Formula, Space group, Functional, Shortest distance between titanium and a neighbouring atom [angstrom]
ordered Zr0.5Ti0.5N, C2/m, DFT (PBEsol), 2.119